With r2SCAN meta-GGA, we obtain for Ru substituting for Al at the coincidence interface of Al3Sc(111) with O-terminated α-quartz SiO2(0001) (substituting for Al 2.8 Å from the interface plane, one solute atom per 0.87 nm², matched at 3:4 surface cells, rotated by 30°, SiO2 strained by 1.7% and 1.7%) (remark: not checked against measurements; an idealized interface, with no sites tried inside the SiO2; the partner has distorted; a lower structure may exist) a segregation energy from substitutional solution in the Al3Sc bulk (negative when the solute is bound) of -0.09 eV. With RPBE, we obtain for Mn on Al sites at the coincidence-matched interface of N-terminated wurtzite AlN(000-1) with Al3Sc(111) (interfacial solute density of one atom per 1.16 nm², 4:13 surface cells in coincidence at 13.9°, AlN side strained by 3.2% and 3.2%) (remark: not checked against measurements; an idealized interface, with no sites tried inside the AlN) a segregation energy at the most stable site, relative to a substitutional site in bulk Al3Sc (negative = favorable segregation) of -0.42 eV. With DFT (PBEsol), we obtain for Mg_Al at the Σ5 (310)[001] STGB in L1₂ Al3Sc (solute coverage of one atom per 1.06 nm²) (remark: not checked against measurements) a segregation energy at the most stable site, relative to a substitutional site in bulk Al3Sc (negative = favorable segregation) of -0.32 eV. With DFT (PBEsol), we obtain for Ti replacing Sc at the coincidence heterointerface of Al3Sc(111) and the N-terminated (0001) face of WC-prototype TaN (interfacial solute density of one atom per 0.87 nm², 1:4 surface cells in coincidence at 0°, TaN side strained by -1.6% and -1.6%) (remark: not checked against measurements; an idealized interface, with no sites tried inside the TaN) a segregation energy at the most stable site, relative to a substitutional site in bulk Al3Sc (negative = favorable segregation) of 0.00 eV. With DFT (PBEsol), we obtain for substitutional Mn on the Al sublattice at the Al3Sc(111)/Si-terminated 3C-SiC(111) coincidence interface (interfacial solute density of one atom per 1.16 nm², 4:13 surface cells in coincidence at 13.9°, SiC side strained by 4.1% and 4.1%) (remark: not checked against measurements; an idealized interface, with no sites tried inside the SiC) a segregation energy at the most stable site, relative to a substitutional site in bulk Al3Sc (negative = favorable segregation) of -0.26 eV. Calculations on Ru replacing Sc at the coincidence interface between Al3Sc(111) and Ti(0001) (replacing scandium 1.3 Å away from the interface, one solute atom every 0.87 nm², titanium strained -1.6% and -1.6% to fit a 1:4 ratio of surface cells at 0° rotation) with r2SCAN meta-GGA (remark: not checked against measurements; an idealized interface, with no sites tried inside the Ti) yield a segregation energy from substitutional solution in the Al3Sc bulk (negative when the solute is bound) of -1.51 eV.